Calculated properties

formula & space group & case & method & remark & result \\
\hline
5-atom copper nucleus on the clean TaC(100) surface & - & unreacted with the surface & GGA-PBEsol & the same calculation in r2SCAN+rVV10 missed its lab check & energy of the heaped or upright form less the flat-lying form -0.09 eV \\
cubic Mo & Im-3m & unsupported (110) film with a thickness of 1.78 nm, made, 8 atomic layers, 300 K, current along [1-1-1] & r²SCAN & not checked against measurements & ballistic conductance normalised to width 29.9 G₀/nm; specific ballistic conductance G$_{b}$/A 1.30 ×10¹⁵ S/m²; Sharvin conductance per unit area relative to the bulk value 1.08; electrical conductivity normalized to the bulk value for the same constant relaxation time 0.913 \\
BOCH(CH2N(CH3)2)(CH3) adsorbed on Ni(111) & - & - & r2SCAN+rVV10//rev-vdW-DF2 & the same calculation in rev-vdW-DF2 missed its lab check & formation energy w.r.t. BH$_{3}$(g), H$_{2}$O(g), CH$_{4}$(g), NH$_{3}$(g) and H$_{2}$(g) 1.64 eV \\
solid Cu2(C7H12N3)2 (C7H12N3 has SMILES C1CN=C2[N-]CCCN2C1) & - & molecular crystal, space group P21/c, 2 formula units per primitive cell & PBE0-D4//rev-vdW-DF2 & the same calculation in rev-vdW-DF2 missed its lab check on differences between like compounds; melting and decomposition are ignored; this method overstates metal-organics' vapor pressures, on average over tenfold; a very soft mode may overstate the entropy and pressure & vapour pressure at 25 °C expressed as log₁₀(p/Pa) -10.4; vapour pressure at 250 °C expressed as log₁₀(p/Pa) 1.5; vapour pressure at 300 °C expressed as log₁₀(p/Pa) 2.8; vapour pressure at 350 °C expressed as log₁₀(p/Pa) 4.0; temperature giving 1 Torr saturation vapor pressure over the solid 545 K \\
SiMe2Cl2 adsorbed on a free monolayer of MoS2 & - & coverage 0.72 per nm², intact & ωB97M-V//r2SCAN+rVV10 & not checked against measurements & adsorption energy E$_{ads}$ (negative = exothermic) -0.47 eV \\
amorphous phase of InGaZnO$_{4}$ (3 K/ps quench) & - & Zn atom (neighbours O at 1.94, 1.95, 2.03 and 2.09 Å; nearest metal Zn at 2.67 Å), defect-free, quenched sample 4 & LAK ΔSCF on r2SCAN geometries & not checked against measurements; a learned potential made the glass & zinc 2p core-level binding energy minus its mean value in the film without defects 0.26 eV \\
elementary step NH$_{2}$* + O* → NH* + OH* on Rh(111) & - & - & r2SCAN+rVV10//rev-vdW-DF2 & not checked against measurements; the slab's lower magnetic state isn't used & energy of reaction with all species adsorbed separately -0.06 eV \\
C at the coincidence interface of Ir(111) with TiN(001) & - & one solute atom per 1.02 nm², matched at 16:11 surface cells, rotated by 4.3°, TiN strained by 3.6% and 0.3% & r²SCAN & this method missed its lab check; an idealized interface, with no sites tried inside the TiN & Rice-Wang strengthening energy per solute atom (positive = strengthening, negative = embrittling), solute remaining on the Ir surface -0.11 eV; ΔW$_{sep}$ per unit area, solute staying with the Ir slab on separation -0.02 J/m² \\
monoclinic (P21/c) Hf0.5Zr0.5O2 with La on 12.5% of the cation sites and compensating vacancies on 3.12% of the O sites & - & clamped to the polar phase's (001) plane at -2% biaxial strain, in its own lowest orientation, one quasi-random Hf14Zr14La4O62 cell & r2SCAN+rVV10 & - & effective coordination number of lanthanum 6.5; average bond distance of La to its bonded neighbors 2.379 Å; effective coordination number of hafnium 6.3; average bond distance of Hf to its bonded neighbors 2.103 Å; effective coordination number of zirconium 6.4; average bond distance of Zr to its bonded neighbors 2.120 Å \\
substrate-free Hf$_{0.5}$Zr$_{0.5}$O$_{2}$ film with a thickness of 4 cation layers, cut parallel to the (100) plane of the polar Pca21 crystal & - & polar axis c, Hf and Zr in alternate planes, with 2 × (O replaced by 2 F) on each face per 26 Å² cell & one-shot HSE06 on r2SCAN+rVV10 orbitals and geometries & not checked against measurements; the k-mesh can miss a band edge & ionization energy at the positive polar face 10.36 eV; IE of the P⁻ face 10.39 eV; EA (positive polar face) 4.43 eV; electron affinity of the negative polar surface 4.46 eV; calculated VBM–CBM gap (counting any surface states) 5.9 eV \\
rhombohedral Sb$_{2}$Te$_{3}$ & R-3m & Sn atom occupying a Sb lattice site (Sn$_\text{Sb}$) & DD-RSH-CAM & this method missed its lab check & highest stable defect charge state 0.00 e; lowest thermodynamically stable charge state -1 e \\
pristine Ru(0001) & - & bis(ethylcyclopentadienyl)ruthenium adsorbed on a full inhibitor layer of bis(dimethylamino)dimethylsilane (bound by SiMe2(NMe2)2 → SiC6H17N2* + ½ H2; 1.9 per nm²), 1.57 nm² cell & transition-state theory on optB88-vdW//r2SCAN+rVV10 & not checked against measurements; with estimated vibrations & Arrhenius E$_{des}$ for intact molecular desorption at 250 °C 0.79 eV; log10 k$_{des}$ (k$_{des}$ in s⁻¹) for desorption of the intact molecule at 150 °C 8.8; log10 k$_{des}$ (k$_{des}$ in s⁻¹) for desorption of the intact molecule at 250 °C 10.6; log10 k$_{des}$ (k$_{des}$ in s⁻¹) for desorption of the intact molecule at 350 °C 11.8 \\
gas-phase dissociative electron attachment e⁻ + CrCp → Cr⁻ + Cp & - & - & ωB97M-V//ωB97X-D3(BJ) & not checked against measurements & thermodynamic threshold energy at 0 K 1.94 eV \\
cubic Ta & Im-3m & unsupported (110) film with a thickness of 1.17 nm, made, 5 atomic layers, with 6.5 O atoms/nm² adsorbed in an ordered layer on the top face, 300 K, current along [001] & RPBE on rescaled r2SCAN geometries & not checked against measurements & ballistic conductance per unit width at E − E$_{F}$ = -0.2 eV 20.6 G₀/nm; ballistic conductance per unit width at E − E$_{F}$ = -0.1 eV 20.3 G₀/nm; ballistic conductance per unit width at E − E$_{F}$ = +0.1 eV 19.3 G₀/nm; ballistic conductance per unit width at E − E$_{F}$ = +0.2 eV 18.4 G₀/nm \\
As substituting for Si at the coincidence interface of tetragonal WSi2(110) with Si-terminated 3C-SiC(111) & - & one solute atom per 0.71 nm², matched at 4:9 surface cells, rotated by 0.2°, SiC strained by -1.7% and -2.5% & RPBE & the same calculation in r2SCAN missed its lab check; an idealized interface, with no sites tried inside the SiC; includes a transfer of charge that parted faces wouldn't have & Rice-Wang embrittlement energy per solute atom, signed negative for embrittlers and positive for cohesion enhancers, solute ending up on the SiC fracture surface -1.38 eV \\
a-SiO$_{2}$ slab with 4.1 surface OH per nm² & - & reaction O-H* + Ru(chd)(CO)3 → O-Ru(CO)3(chd·H)* (Ru(chd)(CO)3 = tricarbonyl(1,3-cyclohexadiene)ruthenium) at a full inhibitor layer of (dimethylamino)trimethylsilane (bound by SiMe3(NMe2) + H* → SiC3H9* + C2H7N; 2.8 per nm²), less one molecule per cell,, 1.45 nm² cell, gas at 10 Pa & transition-state theory on ωB97M-V//r2SCAN+rVV10 & not checked against measurements; one patch of a glass that a learned potential made; the product can fall back, so it assumes a further step that takes 1 s; the slab has a lower form; with estimated vibrations & log10 of the net rate per site in s⁻¹ at 150 °C, for this reaction in the absence of competing ones -15.4; log10 of the net rate per site in s⁻¹ at 250 °C, for this reaction in the absence of competing ones -14.5; log10 of the net rate per site in s⁻¹ at 350 °C, for this reaction in the absence of competing ones -14.6 \\
tetragonal P42/nmc HfO$_{2}$ with Lu substituting 12.5% of the cation sites and charge-compensating vacancies on 3.12% of the O sites & - & stress-free, one quasi-random Hf28Lu4O62 cell & HSE06 on r2SCAN+rVV10 geometries & not checked against measurements & calculated VBM–CBM gap (counting any defect levels) 6.0 eV \\
AsH$_{3}$ on β-Ga$_{2}$O$_{3}$(010) with a fluorinated surface of 2.9 terminal and 8.7 bridging F per nm² & - & coverage 0.73 per nm², intact & r2SCAN+rVV10 & not checked against measurements; the surface is metastable, as it has a lower form; a bond of the surface opens & adsorption energy E$_{ads}$ (negative = exothermic) -1.22 eV \\
GaN:Be (P6₃mc) with [Be] = 9.2×10²⁰ cm⁻³ (2.08% of Ga sites) & - & periodic array of neutral dopants, at the undoped r2SCAN lattice, no spin-orbit coupling & TASK on r2SCAN geometries & not checked against measurements & Fermi velocity relative to that of the undoped band, corrected for supercell zone folding 0.98; spectral weight of the unfolded band at the Fermi surface 94 %; Be band character at E$_{F}$ 0.4 %; projected weight of the undoped band on the atom to be replaced, at the Fermi surface 0.5 % \\
Ta(C$_{2}$H$_{5}$)(CH$_{3}$)$_{3}$Cl adsorbed on the (110) facet of Al$_{3}$Ta with Al as the terminating layer & - & - & optB88-vdW//rev-vdW-DF2 & the same calculation in rev-vdW-DF2 missed its lab check & E$_{f}$ (vs. Ta(s), CH$_{4}$(g), HCl(g), H$_{2}$(g)) 1.83 eV \\
F-covered amorphous HfO$_{2}$ (6.7 F atoms/nm²) & - & etch step HCl(g) → Cl (on 1 Hf) + H (on 1 O) (HCl splitting its H-Cl bond, starting over Hf and O), 1.19 nm² cell & HSE06-D3(BJ)//r2SCAN+rVV10 & not checked against measurements; one patch of a glass that a learned potential made; the surface is metastable, as it has a lower form & E$_{ads}$ before reaction (negative = bound) -0.55 eV; ΔE from the separated reactants to the product -1.14 eV \\
the aqueous cleavage of the Si-Si bond of SiH(SiH3)2-SiH3 (a cluster model of silicon) by HO2⁻ (keeping its O-O bond) & - & 3 further explicit waters, etchant at 1 mol/L, associative path & PBE0-D3(BJ)/SMD//B3LYP-D4 & this method missed its lab check & complexation free energy at 25 °C (reactant complex minus separated reactants) 29.6 kJ/mol; Gibbs free energy of the first transition state (Si-O bond formation) relative to the separated reactants at 25 °C 40.6 kJ/mol; free energy of the adduct intermediate relative to the isolated reactants at 25 °C 31.7 kJ/mol; relative Gibbs free energy of transition state 2 at 25 °C (Si–Si bond cleavage and H transfer, separated reactants taken as zero) 83.2 kJ/mol; product-complex free energy at 25 °C, referenced to the free reactants -15.3 kJ/mol \\
reaction Ti(N(CH3)2)2Cl2* + Al(N(CH3)2)2* → Al(N(CH3)2)2Cl* + Ti(N(CH3)2)2Cl* on Al-terminated Al3Ti(110) & - & - & rev-vdW-DF2 & this method puts whole depositions too far uphill & energy of reaction with all species adsorbed separately -0.17 eV \\
isolated neutral Ta–Ir diatomic system & - & lowest electronic state found, relative to the separate atoms & scalar-relativistic Hartree-Fock & not checked against measurements & interaction energy at a separation of 0.45 Å 7423.1 eV; interaction energy at a separation of 0.5 Å 5218.0 eV; interaction energy at a separation of 0.6 Å 2630.1 eV; interaction energy at a separation of 0.7 Å 1425.6 eV; interaction energy at a separation of 0.8 Å 808.3 eV; interaction energy at a separation of 0.9 Å 470.8 eV \\